Simulation summary

Q: What does HSE06 ΔSCF on r²SCAN+rVV10 geometries give for a surface Ga atom (bonded to 4 O, and to Cl of the adsorbate; 2.0 Å below the adsorbate-free surface's top heavy atom) beside intact adsorbed AlCl3 on amorphous InGaZnO4 with 6.9 OH groups/nm² (surface coverage 0.86 nm⁻²) (remark: its lab check passed, but had no case like this; one small patch, and a learned potential made the glass; the surface is metastable, as it has a lower form; a bond of the surface opens)?
A: The E_B(Ga 2p3/2) − E_B(substrate Ga 2p3/2) is 1.07 eV.

Q: What does r²SCAN+rVV10 give for (dimethylamino)trimethylsilane adsorbed on (101)-oriented α-cristobalite SiO2 capped with 4.9 NH2 per nm² of surface (1.63 nm² supercell) (remark: the slab has a lower form; the surface is metastable, as it has a lower form)?
A: The shortest distance from the molecule's N to the surface's H is 2.05 Å and the net QTAIM (Bader) charge of the adsorbed species is 0.02 e.